DFT results

compound & symmetry & case & method & remark & result & measured \\
\hline
Ag3RhCl6 & R3 & - & HSE06 & - & calculated min. direct gap 2.98 eV & - \\
tetragonal lithium thallium zinc sulfide (LiTlZn₂S₄) & I4̄, No. 82 & - & HSE06 & - & calculated band-gap energy 2.19 eV & - \\
orthorhombic cadmium indium bromide (CdInBr₃) & Pnma, No. 62 & - & HSE06 & - & E_f -0.90 eV per atom & - \\
orthorhombic Y-Co compound Y₃Co₂ & Pnnm, No. 58 & - & r²SCAN+rVV10 & - & ρ 5.59 g cm⁻³; E_compound − E_competing phases 52 meV/atom; E_coh per atom 4.63 eV per atom; electronic DOS g(E_F) 0.76 per eV per atom & density 5.58 g/cm³ (single crystal, X-ray density, X-ray diffraction) \\
tetragonal HfAsSe & P4/nmm, No. 129 & (111) facet & r²SCAN+rVV10 & - & γ_surf 0.67 J m-2 & - \\
monoclinic calcium gadolinium niobium oxide (Ca₂GdNbO₆) & P2₁, No. 4 & - & r²SCAN & - & E_f -3.36 eV per atom & - \\
Si: silicon with 2 C and 1 O added, and 1 Si removed, structure 9a3b32 & - & - & our DFT code (PBEsol) & - & ΔE vs. initial structure -1.11 eV & - \\
CdTe, doped with 10^19.7 cm⁻³ Li, grown at 1000 °C with anion share 0.9 & - & - & VASP (PBEsol) & - & log10 hole carrier concentration (cm-3) 19.60; acceptor ionization energy E_A 0.0498 eV; compensating charge density (log10 of the value in cm⁻³) 18.66; log10 concentration at the solubility limit (at./cm³) 21.42; chemical-potential supersaturation -0.374 eV & - \\
tetragonal AgSrSF & P4/nmm, No. 129 & - & HSE06 & - & calculated band-gap energy 2.32 eV & - \\
Be2TeSe & I-42d & - & HSE06+D3 & - & calculated band-gap energy 2.82 eV & - \\
cubic Sm-Sc-Mg compound SmScMg₂ & Fm3̄m, No. 225 & ion: H, by: interstitial, directions: 3 & r²SCAN (on a learned potential's structures, which DFT didn't relax again where its forces were small, with any size correction from that potential's own relaxations) & - & hydrogen interstitial migration energy for three-dimensional diffusion 0.18 eV & - \\
hexagonal Sc-Ni compound ScNi₃ & P6₃/mmc, No. 194 & - & r²SCAN & - & E_f -0.40 eV per atom & - \\
trigonal lithium calcium oxide (Li₂CaO₂) & P3̄m1, No. 164 & - & r²SCAN & - & E_f -2.46 eV per atom & - \\
GaInAsSb strained by −2% & - & - & HSE with spin-orbit coupling, exact exchange interpolated by composition & - & lower of the Γ–X and Γ–L valley separations 0.169 eV & - \\
HfO2: the (−111) surface of monoclinic HfO2 with 3 F and 3 H added, structure 646a58 & - & - & our DFT code (PBEsol) & - & ΔE vs. initial structure -1.01 eV & - \\
tetragonal barium praseodymium iron silicide (BaPrFe₂Si₆) & P4mm, No. 99 & - & r²SCAN & - & ρ 5.20 g cm⁻³; E_compound − E_competing phases 197 meV/atom; electronic DOS g(E_F) 0.34 per eV per atom & - \\
monoclinic samarium tantalum oxide (SmTaO₄) & C2/c, No. 15 & Ca_Sm & r²SCAN & - & defect Huang-Rhys factor S 24.4; acceptor-related photoluminescence bandwidth (room temperature) 0.69 eV & - \\
double perovskite AgBa₂IO₆ & - & - & r²SCAN+rVV10 & - & ρ 6.73 g cm⁻³; E_compound − E_competing phases -21 meV/atom; E_coh per atom 4.35 eV per atom & - \\
Ge with an initial Ga concentration of 3×10²⁰ cm⁻³ to a depth of 31 nm and a bulk Sb concentration of 1×10¹⁷ cm⁻³ after 1.2 s of diffusion at 700 °C & - & - & r²SCAN solubilities by mass action, with pair-diffusion equations & - & electrically active impurity concentration at the surface 29.9 10¹⁹ cm⁻³ & - \\
rhombohedral Th₃O₂N₂Se & R3̄m, No. 166 & - & r²SCAN+rVV10 & - & ρ 9.62 g cm⁻³; E_compound − E_competing phases 19 meV/atom; E_coh per atom 7.60 eV per atom & - \\
cubic Nd-Cu-Al compound Nd₆Cu₁₆Al₇ & Fm3̄m, No. 225 & - & r²SCAN & 4f moments left out & magnetic moment per atom 0.00 μB per atom & - \\
trigonal K₄TeI₂ & P3̄m1, No. 164 & - & r²SCAN+rVV10 & - & ρ 2.58 g cm⁻³; E_compound − E_competing phases 125 meV/atom; E_coh per atom 2.66 eV per atom & - \\
40 µm of 3C-GaN, doped to 2e15 cm⁻³ & - & - & PBE bands corrected to HSE06 with PBE electron-phonon scattering, in energy-diffusion and device equations & - & V_(BR) 2900 V; E_crit 1.47 MV/cm & - \\
monoclinic Au-In-Bi compound Au₃InBi & Cc, No. 9 & (101) facet & r²SCAN+rVV10 & - & γ_surf 0.73 J m-2 & - \\